{"formula": "Cl1 Co1 Cs2 F5", "sg": "I4mm", "xc": "DFT (r2SCAN)", "remark": "doubtful: the cell and its end members may not have kept one structure", "ΔH_mix relative to Cs2CoF6 (Fm-3m) and Cs2CoCl6 (Fm-3m) [meV/atom]": 30.04}